Q: What does r2SCAN+rVV10 give for Sr8NiAg2 (space group C2/m)?
A: The bare plasma frequency ωpl is 1.80 eV, the square root of the mean-square Fermi velocity is 3.07 ×10⁵ m/s, the λ × ρ0 is 49.6 ×10⁻¹⁶ Ω m², the plasma frequency along the direction where it is lowest is 1.66 eV, the largest intraband plasma frequency is 1.91 eV and the resistivity scaling figure of merit ρλ for the best axis is 44.2 ×10⁻¹⁶ Ω m².

Task: estimate the r2SCAN meta-GGA result for Y3Ir3Si (space group C2/m).
Answer: bare plasma frequency ωpl 2.72 eV, square root of the mean-square Fermi velocity 3.60 ×10⁵ m/s, λ × ρ0 25.0 ×10⁻¹⁶ Ω m², plasma frequency along the direction where it is lowest 1.78 eV, largest intraband plasma frequency 3.23 eV and resistivity scaling figure of merit ρλ for the best axis 18.2 ×10⁻¹⁶ Ω m²

Q: What does r2SCAN meta-GGA give for MgAg3Sn (space group Cmcm)?
A: The bare plasma frequency ωpl is 6.08 eV, the square root of the mean-square Fermi velocity is 10.0 ×10⁵ m/s, the λ × ρ0 is 14.2 ×10⁻¹⁶ Ω m², the plasma frequency along the direction where it is lowest is 5.70 eV, the largest intraband plasma frequency is 6.27 eV and the resistivity scaling figure of merit ρλ for the best axis is 13.3 ×10⁻¹⁶ Ω m².

Task: estimate the r2SCAN meta-GGA result for Sr2Au2Al3 (space group C2/m).
Answer: bare plasma frequency ωpl 4.32 eV, square root of the mean-square Fermi velocity 5.93 ×10⁵ m/s, λ × ρ0 17.7 ×10⁻¹⁶ Ω m², plasma frequency along the direction where it is lowest 3.41 eV, largest intraband plasma frequency 4.81 eV and resistivity scaling figure of merit ρλ for the best axis 15.0 ×10⁻¹⁶ Ω m²

Q: What does r2SCAN meta-GGA give for Zr3Ti2In3 (space group P63/mcm)?
A: The bare plasma frequency ωpl is 1.94 eV, the square root of the mean-square Fermi velocity is 2.26 ×10⁵ m/s, the λ × ρ0 is 31.9 ×10⁻¹⁶ Ω m², the plasma frequency along the direction where it is lowest is 1.59 eV, the largest intraband plasma frequency is 2.49 eV and the resistivity scaling figure of merit ρλ for the best axis is 21.1 ×10⁻¹⁶ Ω m².

Q: What does r2SCAN meta-GGA give for Sc3Zr2NbN6 (space group C2/m)?
A: The bare plasma frequency ωpl is 5.15 eV, the square root of the mean-square Fermi velocity is 6.07 ×10⁵ m/s, the λ × ρ0 is 11.9 ×10⁻¹⁶ Ω m², the plasma frequency along the direction where it is lowest is 4.46 eV, the largest intraband plasma frequency is 5.46 eV and the resistivity scaling figure of merit ρλ for the best axis is 10.7 ×10⁻¹⁶ Ω m².

Task: estimate the r2SCAN+rVV10 result for Ba12Ga3O4 (space group Im-3).
Answer: bare plasma frequency ωpl 1.69 eV, square root of the mean-square Fermi velocity 2.96 ×10⁵ m/s and λ × ρ0 54.4 ×10⁻¹⁶ Ω m²

Q: What does r2SCAN meta-GGA give for Ni15RhZn4 (space group P4/mmm)?
A: The bare plasma frequency ωpl is 4.03 eV, the square root of the mean-square Fermi velocity is 3.15 ×10⁵ m/s, the λ × ρ0 is 12.1 ×10⁻¹⁶ Ω m², the plasma frequency along the direction where it is lowest is 3.44 eV, the largest intraband plasma frequency is 4.29 eV and the resistivity scaling figure of merit ρλ for the best axis is 10.1 ×10⁻¹⁶ Ω m².

Q: What does r2SCAN meta-GGA give for Mg6IrPt5 (space group Cmmm)?
A: The bare plasma frequency ωpl is 6.23 eV, the square root of the mean-square Fermi velocity is 9.58 ×10⁵ m/s, the λ × ρ0 is 12.8 ×10⁻¹⁶ Ω m², the plasma frequency along the direction where it is lowest is 6.13 eV, the largest intraband plasma frequency is 6.31 eV and the resistivity scaling figure of merit ρλ for the best axis is 11.5 ×10⁻¹⁶ Ω m².

Q: What does r2SCAN meta-GGA give for CaAuGa (space group P-6m2)?
A: The bare plasma frequency ωpl is 5.76 eV, the square root of the mean-square Fermi velocity is 8.15 ×10⁵ m/s, the λ × ρ0 is 12.7 ×10⁻¹⁶ Ω m², the plasma frequency along the direction where it is lowest is 5.74 eV, the largest intraband plasma frequency is 5.79 eV and the resistivity scaling figure of merit ρλ for the best axis is 12.6 ×10⁻¹⁶ Ω m².

Task: estimate the r2SCAN meta-GGA result for Sr2Zn15Ga2 (space group R-3m).
Answer: bare plasma frequency ωpl 4.12 eV, square root of the mean-square Fermi velocity 7.35 ×10⁵ m/s, λ × ρ0 22.8 ×10⁻¹⁶ Ω m², plasma frequency along the direction where it is lowest 4.10 eV, largest intraband plasma frequency 4.16 eV and resistivity scaling figure of merit ρλ for the best axis 22.6 ×10⁻¹⁶ Ω m²

Q: What does r2SCAN meta-GGA give for PdCu6Ga (space group P-6m2)?
A: The bare plasma frequency ωpl is 6.17 eV, the square root of the mean-square Fermi velocity is 8.12 ×10⁵ m/s, the λ × ρ0 is 11.0 ×10⁻¹⁶ Ω m², the plasma frequency along the direction where it is lowest is 5.88 eV, the largest intraband plasma frequency is 6.70 eV and the resistivity scaling figure of merit ρλ for the best axis is 9.94 ×10⁻¹⁶ Ω m².

Q: What does r2SCAN meta-GGA give for Ni6Ge2Sb (space group P-62m)?
A: The bare plasma frequency ωpl is 4.04 eV, the square root of the mean-square Fermi velocity is 4.97 ×10⁵ m/s, the λ × ρ0 is 15.7 ×10⁻¹⁶ Ω m², the plasma frequency along the direction where it is lowest is 3.92 eV, the largest intraband plasma frequency is 4.26 eV and the resistivity scaling figure of merit ρλ for the best axis is 13.6 ×10⁻¹⁶ Ω m².

Task: estimate the r2SCAN meta-GGA result for Ca6Ga5 (space group Immm).
Answer: bare plasma frequency ωpl 3.32 eV, square root of the mean-square Fermi velocity 4.33 ×10⁵ m/s, λ × ρ0 21.5 ×10⁻¹⁶ Ω m², plasma frequency along the direction where it is lowest 2.98 eV, largest intraband plasma frequency 3.68 eV and resistivity scaling figure of merit ρλ for the best axis 20.4 ×10⁻¹⁶ Ω m²

Task: estimate the r2SCAN meta-GGA result for Ba2Pd6InAs (space group R-3m).
Answer: bare plasma frequency ωpl 1.01 eV, square root of the mean-square Fermi velocity 2.47 ×10⁵ m/s, λ × ρ0 153 ×10⁻¹⁶ Ω m², plasma frequency along the direction where it is lowest 0.78 eV, largest intraband plasma frequency 1.11 eV and resistivity scaling figure of merit ρλ for the best axis 133 ×10⁻¹⁶ Ω m²

Task: estimate the r2SCAN meta-GGA result for HfCuSiAs (space group P4/nmm).
Answer: bare plasma frequency ωpl 3.56 eV, square root of the mean-square Fermi velocity 7.26 ×10⁵ m/s, λ × ρ0 29.8 ×10⁻¹⁶ Ω m², plasma frequency along the direction where it is lowest 1.98 eV, largest intraband plasma frequency 4.13 eV and resistivity scaling figure of merit ρλ for the best axis 23.2 ×10⁻¹⁶ Ω m²

Task: estimate the r2SCAN meta-GGA result for YRhAu2 (space group I-4m2).
Answer: bare plasma frequency ωpl 4.28 eV, square root of the mean-square Fermi velocity 5.93 ×10⁵ m/s, λ × ρ0 17.0 ×10⁻¹⁶ Ω m², plasma frequency along the direction where it is lowest 3.96 eV, largest intraband plasma frequency 4.87 eV and resistivity scaling figure of merit ρλ for the best axis 13.4 ×10⁻¹⁶ Ω m²

Task: estimate the r2SCAN meta-GGA result for Y4ON3 (space group Pm-3m).
Answer: bare plasma frequency ωpl 4.43 eV, square root of the mean-square Fermi velocity 8.35 ×10⁵ m/s and λ × ρ0 21.2 ×10⁻¹⁶ Ω m²

Q: What does r2SCAN meta-GGA give for Ti2Pd9Sn (space group P4/mmm)?
A: The bare plasma frequency ωpl is 2.09 eV, the square root of the mean-square Fermi velocity is 4.49 ×10⁵ m/s, the λ × ρ0 is 52.6 ×10⁻¹⁶ Ω m², the plasma frequency along the direction where it is lowest is 1.56 eV, the largest intraband plasma frequency is 2.31 eV and the resistivity scaling figure of merit ρλ for the best axis is 43.3 ×10⁻¹⁶ Ω m².

Q: What does r2SCAN meta-GGA give for SrCaAg2 (space group P4/mmm)?
A: The bare plasma frequency ωpl is 5.71 eV, the square root of the mean-square Fermi velocity is 6.71 ×10⁵ m/s, the λ × ρ0 is 11.1 ×10⁻¹⁶ Ω m², the plasma frequency along the direction where it is lowest is 5.29 eV, the largest intraband plasma frequency is 5.91 eV and the resistivity scaling figure of merit ρλ for the best axis is 10.7 ×10⁻¹⁶ Ω m².

Q: What does r2SCAN meta-GGA give for Hf2Pd9In (space group P4/mmm)?
A: The bare plasma frequency ωpl is 3.13 eV, the square root of the mean-square Fermi velocity is 5.37 ×10⁵ m/s, the λ × ρ0 is 29.2 ×10⁻¹⁶ Ω m², the plasma frequency along the direction where it is lowest is 2.81 eV, the largest intraband plasma frequency is 3.28 eV and the resistivity scaling figure of merit ρλ for the best axis is 25.9 ×10⁻¹⁶ Ω m².

Task: estimate the r2SCAN meta-GGA result for CaYPt2P2 (space group P-3m1).
Answer: bare plasma frequency ωpl 4.18 eV, square root of the mean-square Fermi velocity 8.68 ×10⁵ m/s, λ × ρ0 24.8 ×10⁻¹⁶ Ω m², plasma frequency along the direction where it is lowest 0.71 eV, largest intraband plasma frequency 5.10 eV and resistivity scaling figure of merit ρλ for the best axis 16.7 ×10⁻¹⁶ Ω m²

Task: estimate the r2SCAN meta-GGA result for La4RhPd2 (space group Cm).
Answer: bare plasma frequency ωpl 2.59 eV, square root of the mean-square Fermi velocity 3.12 ×10⁵ m/s, λ × ρ0 25.1 ×10⁻¹⁶ Ω m², plasma frequency along the direction where it is lowest 2.48 eV, largest intraband plasma frequency 2.65 eV and resistivity scaling figure of merit ρλ for the best axis 24.1 ×10⁻¹⁶ Ω m²

Task: estimate the r2SCAN meta-GGA result for ZrCu3 (space group Fm-3m).
Answer: bare plasma frequency ωpl 5.23 eV, square root of the mean-square Fermi velocity 4.68 ×10⁵ m/s and λ × ρ0 8.89 ×10⁻¹⁶ Ω m²